| formula | system | method | remark | result |
|---|---|---|---|---|
| SF4 adsorbed on Si(100)-(2×1) with one OH and one H per dimer, all OH on the same side of the row | adsorbed as the whole molecule, 0.85 per square nanometre | r2SCAN+rVV10 | at best metastable, as a reacted form is lower in r2SCAN+rVV10 | Bader net charge on the adsorbed molecule or its fragments -0.08 e; adsorption-induced vacuum level shift 0.28 eV |
| SiCl2N(C(CH3)(NCH(CH3)2))(CH(CH3)2) adsorbed on Ni/Si-terminated NiSi(111) | - | rev-vdW-DF2 | - | net adsorbate charge (Bader partitioning of the electron density) -0.35 e; adsorption-induced work function shift Δφ for a surface area of 1.54 nm² per adsorbate -0.95 eV; maximum harmonic vibrational wavenumber of the adsorbate 3106 cm^-1 |
| surface-bound SiICH3 on PtSi (011) in the b < a < c axis setting, Si-terminated | - | rev-vdW-DF2 | - | net adsorbate charge (Bader partitioning of the electron density) 0.36 e; adsorption-induced work function shift Δφ for a surface area of 1.58 nm² per adsorbate -0.48 eV; maximum harmonic vibrational wavenumber of the adsorbate 3030 cm^-1 |
| HCOO adsorbed on the Ru(0001) surface with 1.3 preadsorbed EtCp ligands per nm² | surface cell area 1.59 nm² | rev-vdW-DF2 | - | net adsorbate charge (Bader partitioning of the electron density) -0.64 e; ΔWF on adsorption -0.14 eV; maximum harmonic vibrational wavenumber of the adsorbate 2926 cm^-1 |
| CH2C(O)O/Ir(211) | - | rev-vdW-DF2 | - | net adsorbate charge (Bader partitioning of the electron density) -0.70 e; adsorption-induced work function shift Δφ for a surface area of 1.09 nm² per adsorbate -0.11 eV; maximum harmonic vibrational wavenumber of the adsorbate 3063 cm^-1 |
| MeOH adsorbed on amorphous SiO2 with 4.1 F per nm² | adsorbed as the whole molecule, 0.69 per square nanometre | r2SCAN+rVV10 | one small patch, and a learned potential made the glass; the surface is metastable, as it has a lower form | Bader net charge on the adsorbed molecule or its fragments 0.01 e; adsorption-induced vacuum level shift 0.02 eV |
| CH4 on Mo(110) bearing a (2×1) half layer of O at threefold sites | adsorbed as the whole molecule, 0.89 per square nanometre | r2SCAN+rVV10 | - | Bader net charge on the adsorbed molecule or its fragments -0.01 e; adsorbate-induced work-function shift, Δφ -0.13 eV |
| CH3CH(CH)CH3 adsorbed on the Al/Co-terminated CoAl(110) surface | - | rev-vdW-DF2 | some starts fell apart, so it may be short-lived | net adsorbate charge (Bader partitioning of the electron density) -0.65 e; adsorption-induced work function shift Δφ for a surface area of 0.91 nm² per adsorbate -0.74 eV; maximum harmonic vibrational wavenumber of the adsorbate 3007 cm^-1 |
| SiMe3(NMe2) adsorbed on bare Si0.5Ge0.5(100), with buckled dimers (p(2×2)) | adsorbed as the whole molecule, 0.82 per square nanometre | r2SCAN+rVV10 | one random arrangement of the alloy | Bader net charge on the adsorbed molecule or its fragments -0.06 e; adsorption-induced vacuum level shift -1.31 eV |
| EtSH adsorbed on hydroxylated hexagonal La2O3(0001), with 10.0 OH per nm² | coverage 0.83 per nm², intact | r2SCAN+rVV10 | one of several forms of this termination; the surface is metastable, as it has a lower form; at best metastable, as a reacted form is lower in r2SCAN+rVV10 | Bader net charge on the adsorbed molecule or its fragments -0.03 e; adsorption-induced vacuum level shift -0.01 eV |
| Ti(N(CH3)2)Cl adsorbed on Si-terminated C49-TiSi2(021) (axes a < c < b) | - | rev-vdW-DF2 | - | net adsorbate charge (Bader partitioning of the electron density) 0.03 e; adsorption-induced work function shift Δφ for a surface area of 1.36 nm² per adsorbate -0.30 eV; maximum harmonic vibrational wavenumber of the adsorbate 3013 cm^-1 |
| Rh(CO)3 adsorbed on Rh(111) | - | rev-vdW-DF2 | - | net adsorbate charge (Bader partitioning of the electron density) -0.52 e; adsorption-induced work function shift Δφ for a surface area of 1.01 nm² per adsorbate 0.31 eV; maximum harmonic vibrational wavenumber of the adsorbate 1818 cm^-1 |